TaNb2W3 (P4/mmm) was studied in vdW-DF-cx, where its density of states within about 0.2 eV of the Fermi level equals 0.688 states/eV per atom.
Within r2SCAN, the (001) face of monoclinic SrFeN<sub>2</sub> (P2<sub>1</sub>/c) (film 12.3 angstroms in thickness) is found to have a density of states within about 0.2 eV of the Fermi level of 0.498 states/eV per atom.